DFT results

At the HSEsol level, the (11-20) surface of CdHgTe2 [P3m1] (6.9 Å film) shows a calculated band gap of 2.1 eV.
According to DFT-PBE, the (001) surface of CsBSe3 [P21/c] (12.2 Å film) has a surface energy of 0.2 J/m2.